Calculated properties

r2SCAN+rVV10 run on glassy Se0.53S0.26Ge0.13Te0.08 (remark: a learned potential made the glass; its conductivities tend to be high) finished: minimum thermal conductivity at room temperature (Cahill-Pohl model) = 0.24 W/(m·K), κ_min (Cahill-Pohl, high-T limit) = 0.24 W/(m·K), longitudinal speed of sound = 2.04 km s⁻¹, transverse sound velocity = 1.08 km s⁻¹
r2SCAN+rVV10 run on glassy Si0.78N0.17O0.05 (density 2.291 g/cm³) (remark: a learned potential made the glass) finished: c_v (harmonic, 100 K) = 0.273 J g⁻¹ K⁻¹, c_v (harmonic, 150 K) = 0.442 J g⁻¹ K⁻¹, c_v (harmonic, 200 K) = 0.571 J g⁻¹ K⁻¹, c_v (harmonic, 250 K) = 0.665 J g⁻¹ K⁻¹, c_v (harmonic, 300 K) = 0.734 J g⁻¹ K⁻¹, c_v (harmonic, 400 K) = 0.823 J g⁻¹ K⁻¹